VW2N3 (R32), R32 order with 58% unlike pairs by PBE (remark: doubtful: it includes the strain energy of another functional's geometry) => total energy with respect to the R32 configuration with 67% unlike-atom pairs 7.930 meV/atom